{"formula": "Al3PAs2", "sg": "P6_3mc", "case": "uniaxial ε_[1-100] = -3%, ε_⊥ = 0", "xc": "LAK", "calculated energy band gap [eV]": 1.97}
{"formula": "magnesium zinc indium fluoride MgZnIn2F6", "sg": "Fm-3m", "xc": "r²SCAN", "average volume per atom [Å³/atom]": 13.7}
{"formula": "rubidium lithium indium chloride RbLi2InCl6", "sg": "R-3", "xc": "PBEsol", "formation enthalpy [eV per atom]": -1.66}
{"formula": "Mg2ZnN2", "sg": "I4/mmm", "case": "+2% uniaxial strain along [100]", "xc": "vdW-DF-C09", "average volume per atom [Å³/atom]": 12.2}
{"formula": "HgCrF6", "sg": "R-3", "xc": "r²SCAN", "remark": "without LO-TO splitting", "highest phonon wavenumber at q = 0 (without LO–TO splitting) [1/cm]": 614}
{"formula": "CrB-type zirconium monosilicide", "case": "+1% (010) biaxial strain", "xc": "HISS", "remark": "doubtful", "avg. Fermi velocity v_F [10⁵ m/s]": 5.554}
{"formula": "ruthenium dioxide (RuO2)", "sg": "P4_2/mnm", "case": "-2.25% (001) biaxial strain", "xc": "PET-OMat-S (machine-learned potential)", "lowest q = 0 optical phonon frequency ν_opt (minus sign if imaginary) [1/cm]": 194.8}
{"formula": "intermetallic WAu5", "sg": "Cmmm", "xc": "HSE06", "Debye characteristic temperature from elastic data [K]": 193.6}
{"formula": "intermetallic RbBaBi", "sg": "P6_3/mmc", "xc": "AM05", "calculated energy band gap [eV]": 0.00}
{"formula": "Zn4HgSeTe4", "sg": "Cm", "case": "(001) plane strained biaxially by +1.5%, remaining dimensions unchanged", "xc": "HSE06", "lowest q = 0 optical phonon frequency ν_opt (minus sign if imaginary) [1/cm]": 31.22}
{"formula": "Ga4SiO8", "sg": "C2/m", "xc": "r²SCAN", "average volume per atom [Å³/atom]": 10.5}
{"formula": "Al4BAs3Sb2", "sg": "R3m", "case": "under 0.5 GPa", "xc": "PET-OMat-S (machine-learned potential)", "lowest q = 0 optical phonon frequency ν_opt (minus sign if imaginary) [1/cm]": 36.36}
{"formula": "Ca4B2O6BrCl", "sg": "P3m1", "xc": "r²SCAN+D3(BJ)-ATM", "remark": "without LO-TO splitting", "highest phonon wavenumber at q = 0 (without LO–TO splitting) [1/cm]": 1290}
{"formula": "Na3H2F", "sg": "P-3m1", "xc": "vdW-DF-cx", "calculated minimum direct band gap [eV]": 4.809}
{"formula": "ordered Ta0.5Nb0.5Mo3", "sg": "P4/mmm", "xc": "HISS", "remark": "without LO-TO splitting", "highest phonon wavenumber at q = 0 (without LO–TO splitting) [1/cm]": 282}
{"formula": "intermetallic TiNb3", "sg": "Fm-3m", "case": "in the unit cell of TiW3", "xc": "PBEsol", "calculated energy band gap [eV]": 0.00}
{"formula": "ordered Ge0.5Si0.5C", "sg": "R3m", "xc": "r²SCAN+rVV10", "average volume per atom [Å³/atom]": 11.6}
{"formula": "rubidium pertechnetate (RbTcO4)", "sg": "I4_1/a", "case": "in the unit cell of KTcO4", "xc": "SCAN", "calculated energy band gap [eV]": 3.76}
{"formula": "Heusler TiCo2Mn", "sg": "Fm-3m", "xc": "LDA", "density of states within about 0.2 eV of the Fermi energy [states/eV per atom]": 0.642, "avg. Fermi velocity v_F [10⁵ m/s]": 2.570, "spin polarization around the Fermi energy [%]": 1.61, "largest local spin magnetic moment μ_spin [Bohr magnetons]": 2.786}
{"formula": "K2AuI", "sg": "Fm-3m", "xc": "HSE06", "calculated energy band gap [eV]": 2.93}
{"formula": "KC2S2", "sg": "I4/mmm", "xc": "MS0", "electron band mass [m_e]": 1.72}
{"formula": "α-tin monosulfide", "case": "under 1.5 GPa", "xc": "r²SCAN", "remark": "without LO-TO splitting", "highest phonon wavenumber at q = 0 (without LO–TO splitting) [1/cm]": 295}
{"formula": "hafnium platinum copper silicide HfPtCuSi2", "sg": "I-4m2", "xc": "PBEsol", "formation enthalpy [eV per atom]": -0.70}
{"formula": "Cs2PdTe2", "sg": "Immm", "xc": "PET-OMat-S (machine-learned potential)", "average volume per atom [Å³/atom]": 39.6}
{"formula": "tantalum titanium silicide TaTiSi", "sg": "I4/mmm", "xc": "MACE-MPA-0 (machine-learned potential)", "average volume per atom [Å³/atom]": 15.6}
{"formula": "BiSbSe2Te", "sg": "P2_1/m", "case": "under 1 GPa", "xc": "BEEF-vdW", "average volume per atom [Å³/atom]": 31.0}
{"formula": "Ga2Au2Te3Se", "sg": "C2", "case": "-3.6% (001) biaxial strain", "xc": "r²SCAN", "remark": "without LO-TO splitting", "highest phonon wavenumber at q = 0 (without LO–TO splitting) [1/cm]": 232}
{"formula": "Nb3HfSi2C6", "sg": "P3m1", "xc": "r²SCAN", "remark": "without LO-TO splitting", "highest phonon wavenumber at q = 0 (without LO–TO splitting) [1/cm]": 725}
{"formula": "V2Ta3CN4", "sg": "P-6m2", "xc": "WC", "density of states within about 0.2 eV of the Fermi energy [states/eV per atom]": 0.410}
{"formula": "Mo2O3", "sg": "R-3c", "case": "+1.5% uniaxial strain along [11-20], other dimensions held", "xc": "HSE06", "calculated energy band gap [eV]": 0.00}
{"formula": "strontium silver gallium germanide SrAg2GaGe", "sg": "I4mm", "xc": "PBEsol", "average volume per atom [Å³/atom]": 20.9}
{"formula": "intermetallic Y2ZnAl", "sg": "Amm2", "xc": "vdW-DF3-opt1", "density of states within about 0.2 eV of the Fermi energy [states/eV per atom]": 1.061, "avg. Fermi velocity v_F [10⁵ m/s]": 2.376, "ΔE relative to Fm-3m [meV per atom]": 42.73}